DFT results

formula & symmetry & method & result \\
\hline
ScPt$_{5}$Ge & P4/mmm & r2SCAN & absorptive part of the interband relative permittivity at 3 eV 20; absorptive part of the interband relative permittivity at 5 eV 9.9 \\
Zr$_{4}$AlGeC$_{2}$ & P$\bar{6}$m2 & r2SCAN & absorptive part of the interband relative permittivity at 3 eV 13; absorptive part of the interband relative permittivity at 5 eV 9.3 \\
LaPtAgAl$_{5}$ & Imm2 & r2SCAN & absorptive part of the interband relative permittivity at 0.5 eV 44; absorptive part of the interband relative permittivity at 0.75 eV 25; absorptive part of the interband relative permittivity at 1 eV 26; absorptive part of the interband relative permittivity at 1.25 eV 25; absorptive part of the interband relative permittivity at 1.5 eV 28; absorptive part of the interband relative permittivity at 2 eV 29 \\
GdSnGe & Cmcm & r2SCAN & absorptive part of the interband relative permittivity at 0.5 eV 60; absorptive part of the interband relative permittivity at 0.75 eV 34; absorptive part of the interband relative permittivity at 1 eV 22; absorptive part of the interband relative permittivity at 1.25 eV 20; absorptive part of the interband relative permittivity at 1.5 eV 17; absorptive part of the interband relative permittivity at 2 eV 16 \\
TiPd$_{5}$Sn & P4/mmm & r2SCAN & absorptive part of the interband relative permittivity at 3 eV 19; absorptive part of the interband relative permittivity at 5 eV 6.6 \\
Sr$_{2}$Zn$_{7}$ & R$\bar{3}$m & r2SCAN & absorptive part of the interband relative permittivity at 0.5 eV 127; absorptive part of the interband relative permittivity at 0.75 eV 61; absorptive part of the interband relative permittivity at 1 eV 36; absorptive part of the interband relative permittivity at 1.25 eV 36; absorptive part of the interband relative permittivity at 1.5 eV 26; absorptive part of the interband relative permittivity at 2 eV 14 \\
SrLa$_{3}$Pd$_{8}$ & P3m1 & r2SCAN & absorptive part of the interband relative permittivity at 3 eV 16; absorptive part of the interband relative permittivity at 5 eV 7.8 \\
TiAuZn & P$\bar{6}$2m & r2SCAN & absorptive part of the interband relative permittivity at 3 eV 11; absorptive part of the interband relative permittivity at 5 eV 12 \\
Y$_{2}$ZrAu$_{6}$ & C2/m & r2SCAN & absorptive part of the interband relative permittivity at 3 eV 11; absorptive part of the interband relative permittivity at 5 eV 10 \\
Nd2Zn15Ge2 & R-3m & r2SCAN & absorptive part of the interband relative permittivity at 3 eV 23; absorptive part of the interband relative permittivity at 5 eV 5.5 \\
Ti8IrSi2 & C2/m & r2SCAN & absorptive part of the interband relative permittivity at 3 eV 16; absorptive part of the interband relative permittivity at 5 eV 8.7 \\
TaNb12Au3 & Pmmm & r2SCAN & absorptive part of the interband relative permittivity at 3 eV 16; absorptive part of the interband relative permittivity at 5 eV 11 \\
NbPtAu & Cmcm & r2SCAN & absorptive part of the interband relative permittivity at 3 eV 16; absorptive part of the interband relative permittivity at 5 eV 12 \\
Mg$_{2}$Rh$_{3}$Sb & P$\bar{3}$m1 & r2SCAN & absorptive part of the interband relative permittivity at 0.5 eV 29; absorptive part of the interband relative permittivity at 0.75 eV 34; absorptive part of the interband relative permittivity at 1 eV 29; absorptive part of the interband relative permittivity at 1.25 eV 21; absorptive part of the interband relative permittivity at 1.5 eV 19; absorptive part of the interband relative permittivity at 2 eV 18 \\
D022 TaGa$_{3}$ & - & r2SCAN & absorptive part of the interband relative permittivity at 3 eV 35; absorptive part of the interband relative permittivity at 5 eV 18 \\
TaNbRu & P3m1 & r2SCAN & absorptive part of the interband relative permittivity at 3 eV 24; absorptive part of the interband relative permittivity at 5 eV 16 \\